Calculated properties

RaAuSF (space group #129) by GGA-PBEsol → minimum optical phonon frequency ω_min at the Γ point (imaginary modes negative) -107.9 1/cm
Ta3In (space group #123) by HSE06 hybrid DFT → minimum optical phonon frequency ω_min at the Γ point (imaginary modes negative) 113.4 1/cm
Cu2ZnSnS3Se (space group #1), -1% uniaxial strain along [010] by r2SCAN meta-GGA → minimum optical phonon frequency ω_min at the Γ point (imaginary modes negative) 70.82 1/cm
ZrRhNiZn (space group #216) by HSE06 hybrid DFT → minimum optical phonon frequency ω_min at the Γ point (imaginary modes negative) 144.4 1/cm
NbAuAl (space group #187) by GGA-PBEsol → minimum optical phonon frequency ω_min at the Γ point (imaginary modes negative) 91.89 1/cm, phonon-limited basal-plane resistivity at 300 K 43.47 μΩ-cm, phonon contribution to the c-axis resistivity at 300 K 71.36 μΩ-cm, λep 0.434, electron MFP at 300 K 3.473 nm
SrGeSeO6 (space group #149) by r2SCAN meta-GGA → minimum optical phonon frequency ω_min at the Γ point (imaginary modes negative) 128.0 1/cm, direction-averaged optical dielectric constant 3.307, directionally averaged long-wavelength refractive index 1.819, optical anisotropy Δn (ne − no) -0.158
Ag2CdSnSe4 (space group #121) by GGA-PBEsol → minimum optical phonon frequency ω_min at the Γ point (imaginary modes negative) 27.77 1/cm
thortveitite-type indium pyrosilicate, +2% uniaxial strain along [001] by r2SCAN meta-GGA → minimum optical phonon frequency ω_min at the Γ point (imaginary modes negative) 110.9 1/cm
ScAgCuCd (space group #216) by GGA-PBEsol → minimum optical phonon frequency ω_min at the Γ point (imaginary modes negative) 100.6 1/cm
TaMo2VSi4 (space group #25) by PET-MAD-S 1.6 (machine-learned potential) (remark: doubtful: it relaxed to a cell whose proportions differ from the given one's by over 8%) → minimum optical phonon frequency ω_min at the Γ point (imaginary modes negative) 122.2 1/cm
TaNb3As2P2 (space group Cm) by MACE-MPA-0 (machine-learned potential) → minimum optical phonon frequency ω_min at the Γ point (imaginary modes negative) 108.6 1/cm
InGa2Al3Sb6 (space group Pmm2) by GGA-PBEsol → minimum optical phonon frequency ω_min at the Γ point (imaginary modes negative) 37.24 1/cm, lattice thermal conductivity at 300 K, averaged over x, y and z 14.42 W/mK, isotopically pure lattice thermal conductivity κ_pure at 300 K, averaged over x, y and z 14.55 W/mK
ScCd3AlO6 (space group #160), at 4 GPa by r2SCAN meta-GGA → minimum optical phonon frequency ω_min at the Γ point (imaginary modes negative) 10.94 1/cm
BeZn4S4Te (space group R3m) by HSE06 hybrid DFT → minimum optical phonon frequency ω_min at the Γ point (imaginary modes negative) 38.48 1/cm
MgHg3SeTe3 (space group #160), +0.8% biaxial strain in the (0001) plane by PET-OMat-S (machine-learned potential) → minimum optical phonon frequency ω_min at the Γ point (imaginary modes negative) 17.37 1/cm
RbSbF6 (space group R-3) by r2SCAN meta-GGA → minimum optical phonon frequency ω_min at the Γ point (imaginary modes negative) 29.74 1/cm